compound & case & functional & remark & energy required to break the bond at T = 0 K [eV] \\
\hline
dissociation of CoBr$_{2}$ into CoBr and Br in the gas phase & - & B2GP-PLYP-D3(BJ)//ωB97X-D3(BJ) & not checked against measurements; spin-contaminated; an electronic state is unsure & 4.04 \\
the gas-phase dissociation Te(OH) → Te + OH & - & B2GP-PLYP-D3(BJ)//ωB97X-D3(BJ) & not checked against measurements & 2.57 \\
the gas-phase dissociation RhS2 → RhS + S & - & PBE0-D3(BJ)//ωB97X-D3(BJ) & not checked against measurements; a ground state's spin is unsure; a species has a lower, rearranged form & 3.23 \\
the gas-phase dissociation NbO(OH) → Nb(OH) + O & - & B2GP-PLYP-D3(BJ)//ωB97X-D3(BJ) & not checked against measurements & 7.71 \\
the gas-phase dissociation GaF3(CO) → GaF2(CO) + F & - & B2GP-PLYP-D3(BJ)//ωB97X-D3(BJ) & not checked against measurements & 5.45 \\
gas-phase dissociation ZnEt2(AsH3) → ZnEt2 + AsH3 & - & B2GP-PLYP-D3(BJ)//ωB97X-D3(BJ) & not checked against measurements & 0.13 \\
gas-phase dissociation HtBu-amd → (CH3)2CNHC(CH3)NC(CH3)3 + CH3 & parent molecule: N,N'-di-tert-butylacetamidine & PBE0-D3(BJ)//ωB97X-D3(BJ) & not checked against measurements & 3.32 \\
the gas-phase dissociation ReO3Br → ReO2Br + O & - & PBE0-D3(BJ)//ωB97X-D3(BJ) & not checked against measurements & 5.96 \\